Computed values

monoclinic zirconium dioxide, tin substituting for zirconium, charge +1, spin 1/2, about C1 symmetry, nucleus: Zr with 7 O at 2.05 to 2.27 Å, 2.27 Å from the atom with the most spin by r²SCAN on HSE06 geometries (remark: the isotropic part is numerically unsure by about 3 MHz; the isotropic part lacks core polarization; in a test radical the isotropic part was over 25% off the all-electron value) => isotropic ⁹¹Zr hyperfine coupling a 7.60 MHz